DFT results

At the r2SCAN level, an O atom (bonded to 3 Ga; to 4 Ga without the defect; 3.79 Å from the defect) at an O vacancy holding one H (charge +1; as H on metal; the missing O was bonded to 3 Ga; nearest metals Ga at 1.8 Å, Ga at 2.0 Å, Ga at 2.1 Å, Ga at 3.1 Å and Ga at 3.6 Å) in amorphous In-Ga oxide (In:Ga = 1:5) (remark: not checked against measurements; a learned potential made the glass; without the cell's charged background, about 0.2 eV higher per unit of positive charge; with the core hole its sign may differ) shows an initial-state O 1s binding-energy shift (relative to its element's mean in the defect-free film) of 0.35 eV and an initial-state O 1s binding-energy shift (relative to the same atom without the defect) of 0.03 eV.